DFT results

| crystal | symmetry | case | functional | result |
|---|---|---|---|---|
| Cr1 F4 Mg1 | #15 | temp. 600 K | r2SCAN+U | lattice thermal conductivity (a) 3.1 W/(m K); lattice thermal conductivity (b) 1.3 W/(m K); lattice thermal conductivity (c) 3.1 W/(m K) |
| C1 Ga1 Y3 | #221 | conduction electrons | HSE06+SOC | Seebeck coefficient at 900 K (doping 1e+18 per cm³) -15 μV/K; Seebeck coefficient at 900 K (doping 1e+19 per cm³) -17 μV/K; Seebeck coefficient at 900 K (doping 1e+20 per cm³) -39 μV/K; Seebeck coefficient at 900 K (doping 1e+21 per cm³) -81 μV/K |
| In2 Mg2 Se5 | #164 | - | r2SCAN+rVV10 | vibrational free energy (50 K) 27 meV/atom; vibrational free energy (100 K) 22 meV/atom; vibrational free energy (200 K) -1 meV/atom; vibrational free energy (298 K) -35 meV/atom; vibrational free energy (600 K) -182 meV/atom; vibrational free energy (1000 K) -436 meV/atom |
| Ge1 Hf1 | #225 | - | PBEsol+SOC | plasma energy 2.1 eV; root mean square Fermi speed 0.42 ×10⁶ m/s; coupling weighted logarithmic mean phonon energy 12 meV; coupling weighted root mean square phonon energy 18 meV; lambda times mean square phonon energy 59 meV²; phonon energy below which half of lambda lies 10 meV |
| K2SO4 | Pnma | electrons | r2SCAN+SOC | Seebeck coefficient at 300 K (doping 1e+18 per cm³) -408 μV/K; Seebeck coefficient at 300 K (doping 1e+19 per cm³) -217 μV/K; Seebeck coefficient at 300 K (doping 1e+20 per cm³) -70 μV/K |
| Fe1 P1 Se1 | #14 | - | r²SCAN | mean on site force constant (Fe) 292 N/m; mean on site force constant (P) 190 N/m; mean on site force constant (Se) 242 N/m |
| Bi2 Fe1 Pd1 Zr2 | #122 | - | r²SCAN | strongest infrared line 231 cm-1; strongest infrared line's intensity 1532 km/mol; total infrared intensity 3438 km/mol; highest polar longitudinal frequency 267 cm-1 |
| O5 Sn2 W1 | #14 | p-type carriers | r2SCAN+SOC | highest power factor over relaxation time (300 K) 9.3 ×10¹⁰ W/(m K² s); highest power factor over relaxation time (600 K) 14 ×10¹⁰ W/(m K² s); highest power factor over relaxation time (900 K) 15 ×10¹⁰ W/(m K² s) |
| vanadium(IV) oxide | #2 | - | r2SCAN+U | nearest neighbours (V–O) 1.72 Å |
| Ga2 Ge1 O5 | #58 | temp. 600 K | r²SCAN | lattice thermal conductivity 1.9 W/(m K); isotopically pure lattice thermal conductivity 2.0 W/(m K); lattice thermal conductivity in 100 nm grains 1.8 W/(m K); lattice thermal diffusivity 0.64 mm²/s; isochoric heat capacity 3.05 MJ/(m³ K); heat capacity weighted anharmonic linewidth percent of frequency 7.2 |
| Cs2S2 | Immm | - | r2SCAN+rVV10 | highest phonon frequency 486 cm-1; mean phonon frequency 120 cm-1; Debye temperature of the mean phonon frequency 230 K; widest phonon gap 315 cm-1; zero point energy 22.3 meV/atom; isochoric specific heat at 298 K 0.289 J/(g K) |
| Ag4 Te4 Ti1 | #121 | temp. 300 K | r2SCAN+rVV10 | median free path (heat carriers) 36 nm; median speed (heat carriers) 1.2 km/s; median lifetime (heat carriers) 28 ps |